Simulation summary

AgS2 (space group No. 205)
functional: LDA
DOS within ~0.4 eV of EF: 0.446 states/eV per atom